Q: What does ωB97X-D3(BJ) give for gaseous Nb(CF3)Cl4 (name: tetrachloro(trifluoromethyl)niobium)?
A: The maximum Cl-Nb-Cl angle is 162 deg.